DFT results

| crystal | symmetry | case | method | total net spin on chromium atoms [electrons] | total net spin on oxygen atoms [electrons] | total net spin on zirconium atoms [electrons] |
|---|---|---|---|---|---|---|
| monoclinic ZrO2 | #14 | substitutional chromium impurity at the zirconium site, defect charge -1, electron spin 3/2, point symmetry ~C1 | DD-PBE0 on HSE06 geometries | 2.88 | 0.09 | 0.03 |